Simulation summary

| crystal | case | theory | remark | ¹⁷O NMR quadrupolar coupling parameter C_Q [MHz] |
|---|---|---|---|---|
| low-density amorphous structure of InGaZnO4 at 5.24 grams per cubic centimetre | O atom (bonded to 2 Ga and 1 Zn at 1.84 to 2.04 Å), defect-free, quenched sample 5 | HSE06 on r²SCAN geometries | such values missed their lab check; a learned potential made the glass; the sign means little, as η is near 1 | 5.70 |